First-principles data

We ran CCSD(T)//ωB97X-D3(BJ) on the gas-phase ion-pair formation e⁻ + GaMe3(NH3) → GaMe3⁻ + NH3⁺ + e⁻ (remark: not checked against measurements) and found that its thermochemical threshold at 0 K is 10.95 eV.
We ran r²SCAN on an O atom (bonded to 1 In and 2 Ga; 2.92 Å from the defect) at interstitial H (charge -1; as H on metal; nearest metals Zn at 1.6 Å, In at 2.1 Å, Ga at 2.7 Å, Zn at 2.8 Å and In at 3.2 Å) in amorphous oxide with a metal composition of In:Ga:Zn = 2:1:1 (remark: not checked against measurements; a learned potential made the glass; usually not the lowest form at this charge; without the cell's charged background, about 0.2 eV higher per unit of positive charge; with the core hole its sign may differ) and found that its initial-state O 1s core-level shift (CLS) from the mean O binding energy in the defect-free film is 0.09 eV and its initial-state O 1s core-level shift (CLS) from the same atom's binding energy in the pristine structure is -0.08 eV.
When a freestanding HfO2 membrane with (001) faces and 6 cation layers, derived from the monoclinic P21/c polymorph (added O coverage of 1 per 26 Å² on each face, bound as peroxide) is calculated with r2SCAN+rVV10 (remark: not checked against measurements), the mean bond length of peroxide O bound to 2 cations (at the surface) is 2.19 Å and the mean Bader charge of peroxide O bound to 2 cations (at the surface) is -0.70 e.
When the reaction O-H* + O-InMe2* → (O)2InMe* + CH4 (later ligand exchange; following O-H* + InMe3 → O-InMe2* + CH4; the grafted In is bonded to one O and one OH of the surface) on hydroxylated (110) face of rutile SnO2 with 4.7 terminal OH and 4.7 bridging OH per nm² (slab model with a 1.29 nm² lateral cell) is calculated with rev-vdW-DF2//r2SCAN+rVV10 (remark: r2SCAN+rVV10 missed its lab check on barriers; sensitive to the slab's thickness), the E_act is 1.13 eV and the E_b,rev referenced to the adsorbed products is 1.63 eV.
We ran HSE06 on N on S's site in free-standing monolayer PdS2 (pentagonal) (remark: such sites, shapes and spins missed their lab check) and found that its total spin magnetization for charge state -1 is 0.0 Bohr magnetons, its minimum N–S distance for defect charge -1 is 1.66 Å and its Bader net charge on nitrogen in charge state -1 is -1.11 e.
When e + CuF(NH2) → NH2 + CuF+ + 2e (dissociative ionization, gas phase) is calculated with PBE0-D3(BJ)//ωB97X-D3(BJ) (remark: not checked against measurements), the thermochemical threshold at 0 K is 13.00 eV.
When the (3 1 0) face of Mo (space group Im-3m, #229) (surface relaxed with 1×1 periodicity, 15.9 Å slab terminated at a 1.00 Å interplanar gap, Mo lying 0.79 Å inward of the highest surface atom) is calculated with r²SCAN (remark: r2SCAN probably overstates the clean faces' magnetism), the z − z_bulk (z along the outward surface normal) is -0.01 Å, the in-plane shift Δr_∥ from the bulk lattice site is 0.06 Å, the net Bader charge is 0.01 e and the d_min(Mo-Mo) is 2.546 Å.
We ran PBEsol on polar orthorhombic (Pca21) HfO2 with Si on 6.25% of the cation sites ((111) film at 0% biaxial strain, one quasi-random Hf30Si2O64 cell, uniform polarization reversal with oxygen crossing the cation planes, through Pbcm) (remark: not checked against measurements) and found that its ΔE_sw (switching barrier) is 195.3 meV per formula unit, its ΔE(reversed − initial), same dopant site occupancy is 0.2 meV per formula unit and its ½ΔP on switching, c-axis component is 80.3 μC/cm².
We ran ωB97M-V/SMD//B3LYP-D4 on the third transition state in the aqueous cleavage of the Si-N bond of Si(NH2)2F-N(SiH3)2 (a cluster model of silicon nitride) by acid hydrolysis with H3O⁺ (3 further explicit waters, etchant at 1 mol/L, associative path; at this point: 2 H transfers) and found that its Wiberg index of the scissile Si–N bond to the leaving group is 0.71, its central Si atomic charge (IAO) is 1.81 e and its IAO-derived partial atomic charge on the N being displaced is -1.33 e.
When a Ga atom (bonded to 5 O; 3.60 Å from the defect) at an O vacancy holding one H (charge -1; as H on metal; the missing O was bonded to 2 In and 2 Zn; nearest metals Zn at 1.6 Å, Zn at 2.2 Å, In at 2.3 Å, In at 2.6 Å and Zn at 3.1 Å) in amorphous InGaZnO4 is calculated with r²SCAN (remark: such values missed their lab check; a learned potential made the glass; it may ionize in a larger cell; metals trap two of the electrons, and in HSE06 such forms are almost never as stable as charge +1; includes a lasting rearrangement of the glass), the ⁷¹Ga C_Q is 13.9 MHz and the EFG asymmetry parameter η is 0.54.
We ran HSE06 on an O vacancy near the interface of amorphous SiO2 on amorphous InGaZnO4 (model 2) (5.7 Å into the amorphous SiO2 from interface 2) (remark: one site in one model; a metastable level; this method missed its lab check) and found that its ε(+1/0) − E_VBM, a-InGaZnO4 is 2.34 eV.
When the reaction Br* + H* → HBr(g) (recombinative desorption) at two neighbouring atoms of a step's edge (Si-Br and Ge-H) on otherwise H-passivated Si(001)-2×1 surface with non-rebonded SB steps (slab model with a 4.73 nm² lateral cell) is calculated with HSE06-D3(BJ)//r2SCAN+rVV10 (remark: r2SCAN+rVV10 missed its lab check on barriers; a spin crossing wasn't calculated; a state with two lone dangling bonds may have a lower, spin-polarized form; its electronic state is in doubt; no saddle was found), the E_act is 2.97 eV.
When a vacancy of Si in diamond cubic Si (space group Fd-3m) (net spin 1 μB at charge -1 and 0 μB at charge -2) is calculated with r²SCAN (remark: the spin is unsure), the ΔQ (-1/-2) is 6.32 amu^½ Å and the largest shift in atomic position between the relaxed -1 and -2 charge states is 0.83 Å.
We ran optB88-vdW//rev-vdW-DF2 on the surface step Co(PF2)(ads) → Co(ads) + PF2(ads) on CoAl(110) with mixed Al/Co termination (remark: the same calculation in rev-vdW-DF2 missed its lab check) and found that its E_TS − E_IS, with the adsorbed reactant as initial state is 0.12 eV.
When C interstitial near SiO2 on polar-face 4H-SiC (depth 0.5 Å in 4H-SiC, interface 1, (0001) Si-face 4H-SiC against SiO2, 2 C + 1 Si coordinated (charge +2), 1 C + 3 Si coordinated (charge -2)) is calculated with TASK (remark: one site in one model; a lower state of another sort isn't counted; the same calculation in HSE06 missed its lab check), the effective correlation energy U (negative for negative-U behavior), charge state 0 is 1.26 eV.
We ran PBEsol on HSE06 geometries on substitutional fluorine on the oxygen site complexed with a hydrogen interstitial defect in HfZrO4 (space group Pc, #7) (polar orthorhombic phase, Hf and Zr in alternate (001) planes, charge +1, spin 1/2, on the O site with 1 Hf and 2 Zr at a mean 2.11 Å, about C1 symmetry, nucleus: Zr with 6 O at 2.10 to 2.40 Å and 1 F at 2.20 Å, with the most spin) (remark: not checked against measurements; this charge is never the stable one) and found that its ⁹¹Zr quadrupole coupling constant C_Q is 20.6 MHz.
When the gas-phase reaction Al(N(CH3)2)2(dmap) → Al(CH3N(CH2)CH2CH(CH3)O)(N(CH3)2) + HN(CH3)2 (dmap: 1-dimethylamino-2-propoxide) is calculated with rev-vdW-DF2//PBE0-D3(BJ) (remark: the same calculation in ωB97M-V missed its lab check on main-group barriers; the saddle lies below the separated products), the ΔH‡_298 (single step) is 152.5 kJ mol⁻¹.
When Si on O's site in α-Al2O3 (space group R-3c) (with the pure elements as reservoirs) is calculated with HSE06 (remark: an unsure finite-size correction; not checked against measurements), the formation energy in the +6 charge state with the Fermi level at the valence band maximum is -7.80 eV.
When As-doped 4H-SiC (P6₃mc, 0.781% of Si sites substituted, 3.8×10²⁰ cm⁻³) (uncharged dopants in a regular array, each on a quasi-cubic site next to 4 carbon atoms, r2SCAN lattice as before doping, 3m symmetry at the dopant, SOC ignored) is calculated with LAK on r2SCAN geometries (remark: the same calculation in HSE06 missed its lab check; another form is close in energy, and other methods may prefer it), the electron optical mass is 0.449 m_e and the bare plasma energy is 1.08 eV.
We ran LDA on r2SCAN+rVV10 geometries on a wurtzite Al0.67Sc0.33N(0001) thin-film capacitor with its top and bottom Al(111) electrodes shorted together (sharp-interface monodomain model, 8 cation planes, ordered supercell with zigzag minority-cation chains, Al (fcc, Fm-3m) strained to the film's in-plane cell) (remark: the same calculation in HSE06 missed its lab check; an electrode reconstructed) and found that its electron SBH at the interface on the tail side of the polarization vector is 0.69 eV, its E_C − E_F at the interface that the polarisation points towards is 0.81 eV, its hole SBH at the interface on the tail side of the polarization vector is 2.13 eV and its hole barrier Φ_h at the interface with positive bound polarization charge is 2.01 eV.
When the reaction Ru(cyclo[C(CH2CH3)CCHCHCH])(EtCp)* → Ru(EtCp)* + cyclo[C(CH2CH3)CCHCHCH]* on Ru(10-15) is calculated with optB88-vdW//rev-vdW-DF2 (remark: this method puts whole depositions too far uphill), the reaction energy relative to isolated adsorbed species, without coadsorbate interactions is -0.23 eV.
When the reaction Mo(cht)(CO)3 → C10H7MoO3* + H* (by C-H scission; Mo(cht)(CO)3 = tricarbonyl(cycloheptatriene)molybdenum) on bare Cu(111) (0.88 nm² cell) is calculated with rev-vdW-DF2//r2SCAN+rVV10 (remark: r2SCAN+rVV10 missed its lab check on barriers; crowded by its periodic images), the transition-state energy relative to the separated reactants is -0.06 eV.
When single Ru atom on freestanding pristine monolayer 1H-MoTe2 (where the atom settles on the sheet) is calculated with r2SCAN+rVV10 (remark: this method missed its lab check), the out-of-plane distance from the centre plane of the sheet is 2.87 Å.
When δ-NbH2 is calculated with r2SCAN+rVV10//rev-vdW-DF2 (remark: not checked against measurements), the formation energy from the elements is -0.29 eV per atom.
We ran PBEsol on Pt on Ge's site in diamond-cubic Ge (space group Fd-3m) (neutral) (remark: rough, as its electronic state depends on the k-points) and found that its interatomic separation r(Pt-Ge) for the 4 Ge atoms closest to Pt is 2.39 Å.
When a C atom (in a molecule with no bond to the surface; bonded to H and 2 N; C-N 1.32 to 1.34 Å) of intact adsorbed 1,2,4-triazole on non-crystalline SiO2 carrying 4.1 Si-CH3 terminations per nm² of surface (0.69 nm⁻² coverage) is calculated with r2SCAN ΔSCF on r2SCAN+rVV10 geometries (remark: not checked against measurements; one small patch, and a learned potential made the glass), the core-level C 1s binding-energy shift (relative to C bonded to H and 2 N in gaseous triazole, 1.32 and 1.34 Å from its heavy neighbours) is -1.72 eV, the initial-state part of the C 1s shift (relative to C bonded to H and 2 N in gaseous triazole, 1.32 and 1.34 Å from its heavy neighbours) is -0.56 eV and the final-state (screening) part of the C 1s shift (relative to C bonded to H and 2 N in gaseous triazole, 1.32 and 1.34 Å from its heavy neighbours) is -1.16 eV.
We ran B2GP-PLYP-D3(BJ)//ωB97X-D3(BJ) on the gas-phase ion-pair formation e⁻ + SiH3(CH2SiMe3) → SiH3⁻ + CH2SiMe3⁺ (rearranged) + e⁻ (remark: not checked against measurements) and found that its thermochemical threshold at 0 K is 8.92 eV.
We ran r²SCAN on the Lomer edge dislocation in GaSb (space group F-43m) (Burgers vector 1/2⟨110⟩, line along ⟨110⟩, glide plane (001), core structure: 5/7 ring, dipole array with cores 22 Å apart) (remark: not checked against measurements; the cell has little or no gap, so it may not be converged; the crystal between the cell's cores is strongly sheared) and found that its θ_min at the Sb core is 93 deg and its θ_max at the Sb core is 127 deg.
We ran optB88-vdW//rev-vdW-DF2 on C2H5* dissociation to C2H4* + H* over Si-terminated TiSi(210) (lattice constants b < c < a) (remark: not checked against measurements) and found that its reaction energy relative to isolated adsorbed species, without coadsorbate interactions is 0.34 eV.
We ran ωB97M-V/SMD//B3LYP-D4 on the aqueous oxidation of the In-P bond of In(OH)2(H2O)-PH2 (a cluster model of InP) by HO2⁻ (3 further explicit waters, etchant at 1 mol/L, multistep oxidation) (remark: this method missed its lab check; probably too high, as this functional overestimates saddles with a long O-O bond; includes the metal's uptake of water; the metal may hold too few waters) and found that its Gibbs energy of the first transition state relative to the separated reactants (P-O forms, O-O breaks and 2 H transfers, 25 °C) is 79.1 kJ/mol.
When complex of one oxygen vacancy and 2 fluorine atoms near the a-HfO2/a-InGa3Zn2O8 interface (6.3 Å from interface 1 on the amorphous InGa3Zn2O8 side) is calculated with HSE06 (remark: one site in one model; a nearby site is lower; a lower state of another sort isn't counted; a lower structure may be missing; not checked against measurements), the binding energy (positive if bound) relative to 2 separate atoms of interstitial F 5.4 Å into the amorphous InGa3Zn2O8, Fermi level at the VBM of amorphous InGa3Zn2O8 is -3.26 eV and the E_bind (>0 if bound) with respect to 2 separate F_i at 5.4 Å inside a-InGa3Zn2O8, E_F at the a-InGa3Zn2O8 mid-gap is 2.47 eV.
We ran scalar-relativistic PBE0 on an isolated neutral As–Ru atom pair (head-on approach along the lowest potential curve found, at the stated c.m. energy) (remark: not checked against measurements) and found that its r_min(E = 1000 eV) is 0.626 Å and its r_min(E = 3000 eV) is 0.4528 Å.